Crystal, Symmetry, Method, Remark, Formation energy [eV atom⁻¹], measured
InAl₃P₂As₂, "Cmm2, #35", PET-OMAD-S (machine-learned potential), -, -0.41, -
In4Sb3P, Cm, DFT (PBEsol), -, -0.06, -
Na2InSbI6, R3, DFT (LDA), doubtful: it includes the strain energy of another functional's geometry, -0.98, -
Ni₅Ag₃, "Cmmm, #65", DFT (PBEsol), -, 0.27, -
La₂ZrInO, "P4/mmm, #123", mBEEF, -, -1.39, -
MoGeSi, Cmmm, DFT (r2SCAN), -, -0.26, -
AgCdAlS₃, "Cm, #8", DFT (PBEsol), -, -0.70, -
Hf5Au, P4/mmm, vdW-DF3-opt1, -, -0.19, -
Mg₄ZnSe₅, "I4̄m2, #119", PET-OMat-S (machine-learned potential), -, -1.14, -
KCu₃S₂, "P3̄m1, #164", PET-OMAD-S (machine-learned potential), -, -0.47, -
LuFCl2, C2/c, PET-MAD-S 1.6 (machine-learned potential), -, -3.16, -
W₂S₅O, "C2/m, #12", DFT (PBEsol), -, -0.41, -
CuAg, Pmmn, hybrid DFT (HSE06), doubtful: it includes the strain energy of another functional's geometry, 0.10, -
Ca3AuN, Pm-3m, hybrid DFT (HSE06), -, -0.70, -
SrCaI3Br, C2/m, DFT (r2SCAN), doubtful: it includes the strain energy of another functional's geometry, -2.16, -
RaSrMgMoO₆, "F4̄3m, #216", MS0, -, -2.76, -
Ta₂CrCu, "Fm3̄m, #225", GAM, -, 0.21, -
NbIrCuAl, "F4̄3m, #216", r²SCAN-L, -, -0.51, -
Ga₃AlP₂Sb₂, "P3m1, #156", DFT (r2SCAN), -, -0.29, -
K3NaSiCN4, Cm, DFT (r2SCAN), -, -0.38, -
NbWAl, I4mm, hybrid DFT (HSE06), doubtful: it includes the strain energy of another functional's geometry, -0.14, -
Ti₃Zn, "I4/mmm, #139", DFT (PBEsol), -, -0.13, -
NiGa₂Al₆, "P6̄2m, #189", DFT (r2SCAN), -, -0.16, -
CaMgO2, P4/nmm, hybrid DFT (HSE06), -, -2.70, -
Ni₂HfAs₂, "P3̄m1, #164", hybrid DFT (HSE06), doubtful: it includes the strain energy of another functional's geometry, -0.69, -
Sc3RuAg2, P4/mmm, vdW-DF2, -, -0.47, -
Sr2GeSe4, P21/m, DFT (r2SCAN), -, -1.50, -
Al₃InS₄Se₂, "Cm, #8", SevenNet-0 (machine-learned potential), -, -0.89, -
LaRh2Si2P, I4/mmm, MS0, -, -0.80, -
TaTiPd₂Cu₂Al₂, "P4̄m2, #115", DFT (PBEsol), -, -0.44, -
AuAl, "Pnma, #62", hybrid DFT (HSE06), -, -0.41, AuAl (phase not stated): formation enthalpy = -18.5 kcal/mol (298 K)
CdAgRhH₆, "F4̄3m, #216", MS2, -, 0.10, -